Computed values

When a neutral Ca vacancy in Ca3Mn2O7 (Cmc21) (site 8b at 0.19 0.26 0.94, Ca-rich) is calculated with r2SCAN+U, the change in total magnetization is 0.0 Bohr magnetons.
When N_S in emplectite BiCuS2 (4c site at fractional coordinates (0.38, 0.25, 0.68), growth optimized for forming this defect) is calculated with r2SCAN+rVV10 with HSE06 band edges (remark: further charges may be stable), the formation energy in the +1 charge state with the Fermi level at the valence band maximum is 3.26 eV and the formation energy in the -1 charge state with the Fermi level at the valence band maximum is 3.14 eV.